Computed values

r2SCAN+rVV10 run on Ta3GaBa3Rb2O13 [Cmcm] finished: atomic volume = 14.2 Å3/atom
r2SCAN+rVV10 run on ThNa2N2 [P-3m1] finished: density = 6.51 g/cm^3, energy relative to the most stable decomposition products = 50 meV/atom, cohesive energy = 4.54 eV atom⁻¹